Calculated properties

RuCuAl4 intermetallic (I4/mmm), Al_Ru⁰, 24-atom cell, chemical potentials of the pure elements | HSE06 (remark: doubtful: it includes the strain energy of another functional's geometry) | formation energy: 3.1 eV
Cr3Ir (Pm-3n), Nb substituting for Cr, 1 in 24 | r2SCAN+rVV10 | density of states within about 0.4 eV of the Fermi level: 1.286 states/eV per atom
PdAuBi4 intermetallic (P21/c), (010) face, 13.6 Å thick | HSE06 | density of states within about 0.2 eV of the Fermi level: 0.355 states/eV per atom
ScSeCl, Vac_Se⁰ in a sheet, simulation box of 36 atoms | r2SCAN | work function: 4.6 eV
MoRhPt (I4mm), (110) surface, 3.9 Å film | BEEF-vdW | density of states within about 0.2 eV of the Fermi level: 1.158 states/eV per atom
Ti2CdC MAX phase, Vac_Ti⁰, simulation box of 32 atoms | r2SCAN | density of states within about 0.4 eV of the Fermi level: 0.628 states/eV per atom
Mg3Zr4 intermetallic, (101)-oriented film, t_film ≈ 9 Å, surface ∥ parent {771}_cubic, outermost Mg → In | PBEsol | density of states within about 0.2 eV of the Fermi level: 1.023 states/eV per atom
scandium vanadium oxide (Sc2VO5) (I-4), Al_V (4-fold site), substitution level 1/5 | HSE12 | calculated gap between filled and empty levels: 0.355 eV | net spin moment of the cell: 3 μB | largest spin moment on one atom: 0.655 μB
Rb2KCoH6 (Fm-3m), Sr substituting for Rb, 1 in 8 | r2SCAN | lattice constant a: 8.304 Å | mean distance from the doped site to its 12 nearest neighbours: 2.784 Å | change in volume per atom: -1.978 %
calcium lanthanum nitride (Ca5LaN4) (C2/m), (010) face, 7.2 Å thick | PBEsol | work function: 2.3 eV
matlockite-type TbOCl | PBEsol | volume: 17 Å³ per atom
TiNbNi intermetallic (Ima2) | HSE06 | density of states within about 0.2 eV of the Fermi level: 0.765 states/eV per atom